Calculated properties

| Formula | Case | Method | Remark | Result |
|---|---|---|---|---|
| AlH2(N(CH3)2) on CoAl(110), mixed Al/Co termination | - | detailed balance with unit sticking on r²SCAN+rVV10//rev-vdW-DF2 | the same calculation in rev-vdW-DF2 missed its lab check on binding energies; the slab's lower magnetic state isn't used | log10(k_d/s⁻¹) for desorption at 200 °C -26.7; log10(k_d/s⁻¹) for desorption at 300 °C -19.3; log10(k_d/s⁻¹) for desorption at 400 °C -14.1 |
| amorphous InZnO_x (In/Zn = 1/1) | O atom (bonded to 1 In and 3 Zn; 3.25 Å from the defect) at an O vacancy holding one H (charge +1; as H on metal; the missing O was bonded to 1 In and 3 Zn; nearest metals Zn at 1.9 Å, Zn at 2.0 Å, Zn at 2.2 Å, In at 2.4 Å and Zn at 3.0 Å) | HSE06 on r²SCAN geometries | such values missed their lab check; a learned potential made the glass | ¹⁷O quadrupolar coupling constant C_Q -2.44 MHz |